Calculated properties

BFe4Y (P6/mmm) by r²SCAN => theoretical density 6.82 g cm⁻³, cohesive energy Ec 4.99 eV atom⁻¹, total density of states (TDOS) at EF 0.39 per eV per atom
BrCl4Sb (Pmmn) by r²SCAN+D4 => theoretical density 2.93 g cm⁻³, energy above the convex hull of competing phases 27 meV/atom
BrCl2I (C2/m) by r²SCAN+D4 => theoretical density 3.57 g cm⁻³, energy above the convex hull of competing phases 71 meV/atom
potassium azide (R-3m) by r²SCAN+rVV10 => theoretical density 1.71 g cm⁻³, energy above the convex hull of competing phases 43 meV/atom, cohesive energy Ec 4.03 eV atom⁻¹; vs measured: KN3 (I4/mcm): density 2.038 g/cm³